First-principles data

Bi1 H1 K2 in Cmcm, no. 63 was studied in r²SCAN, where its formation energy equals -0.36 eV per atom.